1. GaScN2 [R3m, No. 160], with the lattice vectors of GaAlN2: r2SCAN (remark: doubtful) reciprocal of the direction-averaged inverse hole effective mass 1.831 m_e
2. Al6P5N [P31m, No. 157]: PBEsol reciprocal of the direction-averaged inverse hole effective mass 0.427 m_e, G_VRH 49.33 GPa, aggregate Young's modulus Y (VRH) 126.8 GPa, max. Γ phonon freq. (computed cell) 603.0 cm^-1, ΔH_mix relative to AlN (P63mc) and AlP (P63mc) 72.94 meV/atom, Poisson's ratio from the Hill-averaged bulk and shear moduli 0.286
3. zinc-blende BP [F-43m, No. 216], +1.2% (001) biaxial strain: WC reciprocal of the direction-averaged inverse hole effective mass 0.272 m_e
4. B1 NaF, uniaxial strain ε = -1% along [110]: PBE reciprocal of the direction-averaged inverse hole effective mass 2.486 m_e, elastic strain energy 0.229 meV/atom, tension-positive uniaxial stress -0.722 GPa